First-principles data

Compound & Space group & Method & Result \\
\hline
Ag3Co(CN)6 & P-31m & r2SCAN & magnetic moment 0.00 μ_B/atom \\
Ca2CuZn & P63/mmc & PBEsol & bulk resistivity at room temperature 12.2 μΩ cm \\